Simulation summary

formula  space group  functional  maximum thickness-shear-mode (TSM) coupling coefficient k² [%]  maximum effective transverse piezoelectric coefficient e_31,f [C m⁻²]  energy harvesting figure of merit in the optimum orientation [GPa]
ordered Cd0.75Zn0.25Te  I-42m  r²SCAN+rVV10 and r²SCAN  0.2  0.07  0.1
BeHgTe2  Pna2_1  r²SCAN+rVV10 and r²SCAN  0.3  0.11  0.1
CuPPtS2  Cmc2_1  r2SCAN  0.5  0.48  1.3
FNa5O16Si4Y4  I-4  r2SCAN  0.6  0.32  0.83
Ba3Fe2Ge4O14  C2  r²SCAN+U and HSE06  22.0  1.59  20.4
BeHgS2  I-42d  r2SCAN  2.5  0.36  1.1
MgV4O8  Pm  r²SCAN+U and HSE06  3.4  1.42  8.7
CrN2 (chromium dinitride)  P-6m2  r2SCAN  4.5  1.71  15.3
AsBaCa2Sb  P4mm  r²SCAN+rVV10 and r²SCAN  9.3  0.56  3.1
BaCaMgPSb  Cmc2_1  r²SCAN+rVV10 and r²SCAN  11.0  1.07  7.7
ordered AgInSe0.5S1.5  C2  r²SCAN+rVV10 and r²SCAN  7.9  0.46  2.3
AgCd2GaS4  I-42m  r2SCAN  5.0  0.36  1.6
fresnoite-type O8Rb2V3  -  r²SCAN+U and HSE06  10.5  0.24  0.91
CuSiAsS  R3m  r2SCAN  0.3  0.14  0.2
AlBaO6Ru  P312  r²SCAN and HSE06  0.8  0.38  1.1
MnS5Zn4  P3m1  r²SCAN and HSE06  0.8  0.20  0.57
Cu2MgO8P2  P1  r²SCAN and HSE06  3.6  0.60  4.6
As2BiO8Y  I-4m2  r2SCAN  2.2  0.54  2.1
Ba5OS4  I4  r²SCAN+rVV10 and r²SCAN  0.7  0.15  0.2
GaSe (gallium(II) selenide)  P-6m2  r²SCAN+rVV10 and r²SCAN  0.6  0.19  0.4
Mg2O8Sn3  P6_3mc  r2SCAN  2.3  0.42  2.3
AuSe2Y  Pmn2_1  r²SCAN+rVV10 and r²SCAN  18.0  1.26  7.9
BCuS2  P2_1  r2SCAN  9.5  0.83  8.0
SrSiO3  P212121  r2SCAN  0.6  0.18  0.38